We ran r2SCAN molecular dynamics on the recoil ejection of Ru from the surface of Ru(0001), with a quarter layer of O in hcp hollows (2×2) (kick along the outward normal to the Ru atom, which has 9 Ru-Ru bonds to the surface and lies 1.23 Å below the highest atom, 1.01 nm² cell at 0 K, one trajectory after a recoil of 8.108 eV) and found that its magnetic moment within the Ru's atomic spheres (at 142.87 fs) is 3.27 μB and its magnetic moment within the Ru's atomic spheres (at 181.87 fs) is 3.35 μB.